We ran PBEsol on W2Tc5Ge2 (I4/mmm) and found that its mass per unit volume is 12.95 g/cc, its decomposition energy (negative if stable) is 21 meV/atom and its total density of states (TDOS) at EF is 0.58 per eV per atom.
When cubic WMo2Re (Fm-3m, no. 225) is calculated with r2SCAN, the mass per unit volume is 15.06 g/cc, the decomposition energy (negative if stable) is 53 meV/atom, the cohesion energy is 6.65 eV atom⁻¹ and the total density of states (TDOS) at EF is 0.84 per eV per atom.